Calculated properties

WC run on Hf3Ru2Au (P4/mmm) finished: D(E) averaged from about 0.2 eV below to about 0.2 eV above EF = 0.518 states/eV per atom
optB88-vdW run on ZrTiSe4 (P2/m), +3% biaxial strain parallel to (100) (remark: doubtful: the average over energy may be far from the value at the Fermi level itself, and can even change the other way) finished: D(E) averaged from about 0.2 eV below to about 0.2 eV above EF = 0.258 states/eV per atom
r2SCAN+rVV10 run on Ge3S2Se4 (P3m1) finished: Hill shear modulus = 22.03 GPa, isotropic Young's modulus in the Voigt–Reuss–Hill (VRH) scheme = 55.51 GPa, elastic constant C11 = 136.7 GPa, elastic constant C12 = 46.49 GPa, elastic constant C13 = 12.01 GPa, elastic constant C33 = 31.25 GPa
DFT-r2SCAN run on Lu (P63/mmc), +2% biaxial strain in the (11-20) plane (remark: without LO-TO splitting) finished: maximum zone-center phonon frequency (no LO-TO splitting) = 119 1/cm
PET-OMat-S (machine-learned potential) run on NaKZnS2 (P3m1) finished: mean atomic volume = 25.1 Å^3/atom
MS1 run on Cr2CSn (P63/mmc) finished: net spin moment = 0.67 μB/atom
DFT-HSE06 run on Sr2Y2NaAgSe6 (Amm2) finished: ρ = 5.043 g/cm³, mean nearest-neighbour distance = 2.752 Å, a = 10.77 Å, cell parameter along the b axis = 4.227 Å, cell parameter along the c axis = 13.86 Å, average of the 4 shortest interatomic distances from the Na site = 2.652 Å
DFT-r2SCAN run on CdO (R3m) finished: min. optical phonon freq. at Γ (imag. as negative) = 33.51 1/cm
DFT-r2SCAN run on Sc3In3Al2N8 (P2/m) finished: ρ = 6.026 g/cm³, mean nearest-neighbour distance = 2.181 Å, a = 5.437 Å, cell parameter along the b axis = 6.322 Å, cell parameter along the c axis = 5.489 Å, angle β between the conventional lattice vectors a and c = 109.5 °
DFT-r2SCAN run on kesterite-type Ag2ZnGeS4 finished: ρ = 4.659 g/cm³, mean nearest-neighbour distance = 2.327 Å, a = 5.743 Å, cell parameter along the c axis = 10.42 Å, average of the 4 shortest interatomic distances from the Ge site = 2.234 Å; vs measured: Ag2ZnGeS4 (tetragonal): density = 4.6799 g/cm³ (calculated from X-ray cell)
DFT-r2SCAN run on AgNiTe2 (R-3m) finished: e-ph resistivity at 300 K (I ∥ ab) = 26.67 micro-ohm cm, phonon-induced electrical resistivity in the c direction at 300 K = 35.72 micro-ohm cm, electron-phonon interaction constant lambda = 0.706, electronic mean free path ℓ at 300 K = 4.327 nm
LAK run on Ta2WNbC4 (Cmmm) finished: calculated Eg = 0.00 eV
DFT-HSE06 run on In2PBi (R3m), on the lattice of In2PSb finished: calculated Eg = 0.00 eV
r2SCAN+rVV10 run on HfZrSe3Te (P3m1) finished: mean atomic volume = 26.8 Å^3/atom
DFT-PBEsol run on RuIn3 (P4_2/mnm), [001], [110] shear strain component = +3.6% finished: min. optical phonon freq. at Γ (imag. as negative) = 47.35 1/cm
DFT (LDA) run on Mg2Y (I4/mmm) finished: calculated Eg = 0.00 eV
r2SCAN-L run on CaLaAgCu (F-43m) finished: formation energy = -0.20 eV per atom
r2SCAN+D3(BJ) run on SrAgO2 (C2/m), under uniaxial strain of +2.4% in the [001] direction finished: strain energy = 2.365 meV per atom, σ_uniaxial (tensile > 0) = 2.089 GPa
DFT-PBEsol run on CuAu-ordered GaAlN2 (P-4m2), at 12 GPa (remark: doubtful) finished: electron effective mass m* = 0.31 m_e
HSE06+D3(BJ) run on Se (P3_121) finished: calculated Eg = 1.15 eV; vs measured: band gap = 1.8 eV (grey (trigonal))
SevenNet-0 (machine-learned potential) run on Ca5MgS6 (C2/m) finished: Hill shear modulus = 30.16 GPa, isotropic Young's modulus in the Voigt–Reuss–Hill (VRH) scheme = 77.80 GPa, VRH Poisson's ratio = 0.290, vL (polycrystal) = 6.297 km s⁻¹, polycrystalline transverse sound velocity = 3.425 km s⁻¹, elastic Debye temperature θD = 403.3 K
DFT-PBEsol run on B4NPAs2 (Pm) (remark: without LO-TO splitting) finished: maximum zone-center phonon frequency (no LO-TO splitting) = 871 1/cm
DFT-HSE06 run on Na2SrSbF (P4/mmm) finished: calculated Eg = 1.51 eV
optB88-vdW run on CaPd2Ga3 (P6/mmm) finished: calculated Eg = 0.00 eV
PBEsol+SOC run on Co4AgRuAl4 (P2/m) finished: net spin moment = 0.50 μB/atom
MACE-MPA-0 (machine-learned potential) run on HfAgIn (P6_3/mmc) finished: formation energy = -0.09 eV per atom
HSEsol run on SrPdCl4 (I4/mcm) finished: elastic Debye temperature θD = 233.5 K
Stillinger-Weber (force field) run on Cd5STe4 (R3m), [1-100] axis strained by +1.6%, remaining dimensions unchanged finished: strain energy = 1.972 meV per atom, σ_uniaxial (tensile > 0) = 1.238 GPa
DFT-PBEsol run on YFe2Ga2C (P4/mmm), -1.5% biaxial strain in the (001) plane finished: D(E) averaged from about 0.2 eV below to about 0.2 eV above EF = 0.572 states/eV per atom, strain energy = 8.066 meV per atom, mean in-plane normal stress in the tension-positive convention = -6.706 GPa
PBE0-1/3 run on Sn3Si2Ge (Imm2), -0.5% biaxial strain parallel to (001) finished: calculated Eg (direct) = 2.161 eV, strain energy = 0.517 meV per atom, mean in-plane normal stress in the tension-positive convention = -0.606 GPa
MS-PBEl run on LaMgAuAg (R3m) finished: mean atomic volume = 23.6 Å^3/atom
DFT-r2SCAN run on NaLuTe2 (P-3m1) finished: mean atomic volume = 30.9 Å^3/atom